According to r2SCAN meta-GGA, Be on In's site at the In core of the 90° Shockley partial in indium phosphide (space group F-43m, cubic) (Burgers vector 1/6⟨112⟩, line along ⟨110⟩, glide plane (111), core structure: glide set, with the double-period reconstruction, one defect per 16.7 Å of line) has a distance between beryllium and its closest atom in the bulk, charge -1 of 2.26 Å and a Lowdin charge of Be, bulk defect in charge state -1 of 1.37 e.

At the r2SCAN meta-GGA level, Be on Ga's site at the perfect screw dislocation in gallium phosphide (space group F-43m, cubic) (Burgers vector 1/2⟨110⟩, line along ⟨110⟩, core structure: glide set, reconstructed with a double period, one defect per 15.4 Å of line) shows a Be nearest-neighbour distance at the dislocation core (q = -1) of 2.14 Å, a q_Löwdin(Be) at the dislocation core, defect charge q = -1 of 1.38 e, a distance from the dislocation core center to the most stable site, q = -1 of 2.7 Å and an excess Voronoi volume of its most stable site in the clean dislocation core, for charge state -1 of -0.3 %.

At the r2SCAN meta-GGA level, Be on Cu's site at the top of the slip by 1/6[11-2] on (111) in copper (space group Fm-3m, cubic) shows a shortest interatomic distance from Be at the site adjacent to the fault plane (closest site) of 2.422 Å, a Bader charge of Be far from the fault of 1.26 e, a dNN(Be) far from the fault of 2.494 Å and a relaxation volume Ω_rel in the bulk-like region distant from the fault of -2.8 Å³.

At the r2SCAN meta-GGA level, Be on Hf's site at the I2 stacking fault on (0001) in hafnium (space group P6_3/mmc, hexagonal) shows a shortest interatomic distance from Be at the site adjacent to the fault plane (closest site) of 3.079 Å, a dNN(Be) far from the fault of 3.048 Å and a relaxation volume Ω_rel in the bulk-like region distant from the fault of -11.6 Å³.